Crystal & Case & Method & Remark & Result \\
\hline
the aqueous equilibrium [Au(NH3)(H2O)]⁺ ⇌ [Au(NH3)(OH)] + H⁺ & - & ωB97M-V/C-PCM//B3LYP-D4 with no outer waters and a literature proton hydration energy & the same calculation in ωB97M-V/SMD missed its lab check & acid ionization constant (pK_a) at 25 °C 2.4 \\
Pb(HO$_2$)(H$_2$O)$_5$+ = Pb(HO$_2$)(OH)(H$_2$O)$_2$ + 2 H$_2$O + H+ (aqueous) & ligand, in any protonation state: peroxide & PBE0-D3(BJ)/SMD//B3LYP-D4 with 12 explicit outer waters & the same calculation in ωB97M-V/SMD missed its lab check; the method's mean absolute error on like measurements is 2.2 log units & acid ionization constant (pK_a) at 25 °C 4.9 \\
aqueous deprotonation reaction [MgF(H$_2$O)$_5$]⁺ → [MgF(OH)(H$_2$O)$_4$] + H⁺ & - & ωB97M-V/SMD//B3LYP-D4 with no outer waters and a literature proton hydration energy & this method missed its lab check; the method's mean absolute error on like measurements is 4.1 log units & acid ionization constant (pK_a) at 25 °C 13.8; ΔG°_rxn(25 °C) 78.9 kJ mol⁻¹ \\
the aqueous equilibrium [Hf(C3H2O4)(OH)2(H2O)3] ⇌ [Hf(C3H2O4)(OH)3(H2O)]⁻ + H2O + H⁺ & ligand, in any protonation state: malonate & ωB97M-V/SMD//B3LYP-D4 with no outer waters and a literature proton hydration energy & this method missed its lab check; the method's mean absolute error on like measurements is 4.1 log units & acid ionization constant (pK_a) at 25 °C 0.5; ΔG°_rxn(25 °C) 2.7 kJ mol⁻¹ \\
the aqueous equilibrium [VOF3(OH)(H2O)]⁻ ⇌ [VO2F3]²⁻ + H2O + H⁺ & - & ωB97M-V/SMD//B3LYP-D4 with 12 explicit outer waters & this method missed its lab check; the method's mean absolute error on like measurements is 1.6 log units & acid ionization constant (pK_a) at 25 °C 1.5; ΔG°_rxn(25 °C) 8.3 kJ mol⁻¹ \\
reaction [WO$_2$(HPO$_4$)(OH)(H$_2$O)$_2$]⁻(aq) ⇌ [WO$_2$(HPO$_4$)(OH)$_2$(H$_2$O)]²⁻(aq) + H⁺(aq) & ligand, in any protonation state: phosphate & r2SCAN-D4/SMD//B3LYP-D4 with 12 explicit outer waters & the same calculation in ωB97M-V/SMD missed its lab check; the method's mean absolute error on like measurements is 2.6 log units & acid ionization constant (pK_a) at 25 °C 3.8 \\
uptake of one H$_2$O molecule by [Ge(C$_4$H$_4$O$_6$)(OH)$_2$(H$_2$O)](aq) yielding [Ge(C$_4$H$_4$O$_6$)(OH)$_3$(H$_2$O)]⁻(aq) plus H⁺(aq) & ligand, in any protonation state: L-tartrate & r2SCAN-D4/SMD//B3LYP-D4 with 12 explicit outer waters & the same calculation in ωB97M-V/SMD missed its lab check; the method's mean absolute error on like measurements is 2.6 log units & acid ionization constant (pK_a) at 25 °C -1.4 \\
acid dissociation [TiO(HPO$_4$)(H$_2$O)$_4$] ⇌ [Ti(HPO$_4$)(OH)$_3$(H$_2$O)$_2$]⁻ + H⁺ in water & ligand, in any protonation state: phosphate & DLPNO-CCSD(T)/CBS//B3LYP-D4 plus ωB97M-V/SMD solvation with no outer waters and a literature proton hydration energy & the same calculation in ωB97M-V/SMD missed its lab check; the method's mean absolute error on like measurements is 4.4 log units & acid ionization constant (pK_a) at 25 °C 8.0 \\
reversible dissociation of C$_3$H$_7$NO$_2$(aq) to C$_3$H$_6$NO$_2$⁻(aq) and H⁺(aq) & ligand, in any protonation state: β-alaninate & DLPNO-CCSD(T)/CBS//B3LYP-D4 plus ωB97M-V/SMD solvation with no outer waters and a literature proton hydration energy & the same calculation in ωB97M-V/SMD missed its lab check; the method's mean absolute error on like measurements is 3.2 log units & acid ionization constant (pK_a) at 25 °C 12.4 \\
acid dissociation [Fe(NH$_3$)(H$_2$O)$_5$]²⁺ ⇌ [Fe(NH$_3$)(OH)(H$_2$O)$_3$]⁺ + H$_2$O + H⁺ in water & - & ωB97M-V/SMD//B3LYP-D4 with no outer waters and a literature proton hydration energy & this method missed its lab check; the method's mean absolute error on like measurements is 4.1 log units & acid ionization constant (pK_a) at 25 °C 7.4; ΔG°_rxn(25 °C) 42.2 kJ mol⁻¹ \\
reversible dissociation of C$_6$H$_{13}$NO$_4$(aq) to C$_6$H$_{12}$NO$_4$⁻(aq) and H⁺(aq) & ligand, in any protonation state: bicinate & PBE0-D3(BJ)/SMD//B3LYP-D4 with 12 explicit outer waters & the method's mean absolute error on like measurements is 1.6 log units & acid ionization constant (pK_a) at 25 °C 7.2 \\
the aqueous equilibrium [Sc(OH)2(H2O)4]⁺ ⇌ [Sc(OH)3(H2O)3] + H⁺ & - & LC-ωPBE-D3(BJ)/SMD//B3LYP-D4 with no outer waters and a literature proton hydration energy & the same calculation in ωB97M-V/SMD missed its lab check; the method's mean absolute error on like measurements is 4.1 log units; a structure keeps a stray imaginary mode & acid ionization constant (pK_a) at 25 °C 9.2 \\